Computed values

a mean-field microkinetic model on r2SCAN+rVV10//rev-vdW-DF2 (worse than guessing on published processes) gives thermal ALD of rhodium on Rh(111) with [RhCl(PF₃)₂]2 as the precursor, followed by O₂ and then NH₃ (doses: 10 Pa for 2 s then 100 Pa for 10 s then 100 Pa for 10 s, with 5 s purges) (remark: this model missed its lab check; the slab's lower magnetic state isn't used; no growth of Rh, with solid Rh2O3 favoured; that may be false, as this functional puts deposition too far uphill) a net Rh deposition per ALD cycle at 200 °C of 0.0056 atoms/nm².